First-principles data

Calculations on YAgSTe [R-3m, #166] (on the lattice of YAuSTe) with rev-vdW-DF2 yield a m_e* of 0.71 m0.
With AM05, we obtain for Sr10N4SeS3 [P1, #1] a m_e* of 0.27 m0.
With GFN1-xTB (tight binding), we obtain for B2PN [I-42d] a m_e* of 0.69 m0.
Calculations on β-KrF2 (at 1 GPa) with mTASK (remark: doubtful) yield a m_e* of 1.78 m0.
Calculations on C2Cl4N3Sb [Cmcm] with LDA yield a m_e* of 0.79 m0.
Calculations on CHBr3 [P6_3, #173] (at 3 GPa) with GLLB-SC yield a m_e* of 3.64 m0.
With GLLB-SC, we obtain for CBr3F [Pnma] (at 4.5 GPa) (remark: doubtful) a m_e* of 2.95 m0.
Calculations on SrCu2SiSe4 [I222, #23] with LDA yield a m_e* of 0.37 m0.
Calculations on Sr2CN2H2 [P-3m1, #164] with GLLB-SC yield a m_e* of 0.89 m0.
Calculations on CO2 [R-3m, #166] with GLLB-SC yield a m_e* of 0.84 m0.
With PBEsol, we obtain for LaScO3 [P2/c, #13] (on the lattice of LaLuO3) a m_e* of 1.54 m0.
Calculations on ZrPt2Se6 [C2/m] (+1.2% biaxial strain in the (001) plane) with HSE06+D3 yield a m_e* of 0.59 m0.
Calculations on Cu2ZnHfS4 [Pmn2_1, #31] with r2SCAN (remark: doubtful) yield a m_e* of 1.11 m0.
With rVV10, we obtain for C7H8As2O2 [Cc, #9] a m_e* of 0.84 m0.
Calculations on SrGeSb2O8 [C2/m] with HSE06 yield a m_e* of 0.39 m0.
With r²SCAN+D3(BJ), we obtain for KCuBi2O2S2 [P-4m2, #115] a m_e* of 0.24 m0.
With PBEsol, we obtain for KCN [R3m, #160] a m_e* of 0.93 m0.
Calculations on Bi3SbO2S4 [Cm, #8] with PBEsol yield a m_e* of 0.25 m0.
Calculations on MgHgZn4Te6 [P3m1, #156] with LDA yield a m_e* of 0.07 m0.
Calculations on GaSiO3 [P-31m, #162] (+2.25% shear strain between [1-100] and [0001]) with BLYP yield a m_e* of 0.35 m0.
With r2SCAN, we obtain for Rb3SbO4 [Imm2, #44] a m_e* of 0.46 m0.
With PBEsol, we obtain for Cd3MgS3Te [P3m1] (at 4 GPa) (remark: doubtful: the gap is so narrow that the bands may be inverted) a m_e* of 0.11 m0.
With LDA, we obtain for C16H8F6O6S2 [P-1] (remark: doubtful) a m_e* of 3.31 m0.
With HSE06, we obtain for Mg2AgAlTe4 [I-42m, #121] (-1% biaxial strain in the (100) plane) a m_e* of 0.17 m0.
Calculations on C10H4N2S2 [P2_1/c, #14] (+3% biaxial strain in the (010) plane) with r²SCAN+D3(BJ) yield a m_e* of 2.56 m0.
With PBEsol, we obtain for NaBaAgHfS4 [P-42c] a m_e* of 0.75 m0.
With HSE06, we obtain for Mg2ZrSiO6 [R3] a m_e* of 1.56 m0.
With LDA, we obtain for AsCl5 [C2/m, #12] (at 1.5 GPa) a m_e* of 0.50 m0.
Calculations on Te2SeSO8 [Cm, #8] (+0.5% uniaxial strain along [010]) with r2SCAN yield a m_e* of 0.55 m0.
Calculations on PbSnMgTe3 [C2/m, #12] (C2 order with 57% unlike pairs) with mBJ yield a m_e* of 0.28 m0.
With r²SCAN+D3(BJ), we obtain for Ga4BP5 [R3m, #160] (at 3 GPa) a m_e* of 0.25 m0.
Calculations on KRb3Li4Te4 [I4mm, #107] (-1.5% biaxial strain in the (001) plane) with HISS yield a m_e* of 0.26 m0.